Computed values

Formula  Symmetry  Case  Functional  Remark  Result
NaAuBaSe2  #13  -  PBEsol  -  effective mass of electrons 0.47 m₀
In3AlN2As2  #8  -  PBEsol  -  volumetric mass density 5.358 g/cm^3; average distance from each atom to its closest neighbor 2.175 Å; lattice parameter along the a axis 14.03 Å; length of lattice vector b 3.777 Å; lattice parameter c 7.588 Å; angle between the a and c axes of the conventional cell 122.1 °
LaPdSb  #216  -  HSE06  -  formation energy from the elements -1.38 eV atom⁻¹
Fe2C  I4/mcm  -  r2SCAN  -  N(E) within ~0.2 eV of E_F 0.723 states/eV per atom; DOS spin polarization near E_F -9.90 %; largest on-site spin moment 2.375 μB
Mg3ZnO4  Pmm2  +3% biaxial strain in the (001) plane  WC  -  total energy per atom referenced to zero strain 9.714 meV per atom; average in-plane stress (tensile positive) 4.523 GPa
CrFe4Pd  #216  -  HSEsol  -  magnetic moment 2.71 μB per atom
CuPb2As3  #9  -  MACE-MPA-0 (machine-learned potential)  -  mean atomic volume 28.2 Å³/atom
ErMnCo4  #216  -  SevenNet-0 (machine-learned potential)  -  mean atomic volume 13.5 Å³/atom
HfSn2Se6  #12  -  rVV10  -  formation energy from the elements -0.59 eV atom⁻¹
Bi2InSbTe6  #8  -  HSE06+D3(BJ)  -  effective mass of electrons 0.23 m₀
Hf3ZrB4  #8  -  optB86b-vdW  doubtful: it includes the strain energy of another functional's geometry  formation energy referenced to the Cmcm phases of HfB and ZrB 2.475 meV per atom
TaVWRu  P4mm  -3% uniaxial strain along [110]  MS0  -  mean atomic volume 14.8 Å³/atom
TiVW2  #123  -  LAK  -  mean atomic volume 15.7 Å³/atom
Cs2Rb2K3NaS4  #42  -  HSEsol  -  theoretical minimum direct band gap 3.091 eV
Ni2CuAl  #119  -  PET-OMat-S (machine-learned potential)  -  single-crystal elastic constant C44 95.24 GPa; Poisson's ratio (Voigt–Reuss–Hill average) 0.340; longitudinal wave velocity of the polycrystalline aggregate 5.698 km/s; shear sound speed (polycrystalline) 2.805 km/s; Debye temperature from elastic constants 414.4 K
Zr2Rh2AsP  #115  -  LDA  -  mean clamped-ion dielectric constant 16.66; isotropically averaged refractive index n(λ → ∞) 4.082
Mo3Au2  #139  -  r2SCAN  -  lowest optical-branch frequency at the BZ center (negative for an imaginary mode) 102.5 1/cm
FrCsAgInCl6  #216  -  r2SCAN+D3(BJ)  -  formation energy from the elements -1.73 eV atom⁻¹
Mg3ZnSe4  Cmmm  -  HSE06  -  mean atomic volume 20.0 Å³/atom
Zn4IrCu  #139  -  r2SCAN  -  theoretical band gap 0.00 eV
Mg2ScWS6  #146  -  r2SCAN+D3(BJ)-ATM  -  mean atomic volume 19.5 Å³/atom
Sn3GeSe4  Cm  at 0.5 GPa  PBEsol  -  longest Se–X distance (X = first-shell neighbor) 3.049 Å; volume strain ε_V -2.805 %
AlBNP  #26  +2% biaxial strain in the (001) plane  PET-OMat-S (machine-learned potential)  -  mean atomic volume 12.0 Å³/atom
tetragonal Heusler FeRh2Sn  -  -  PBEsol  -  theoretical band gap 0.00 eV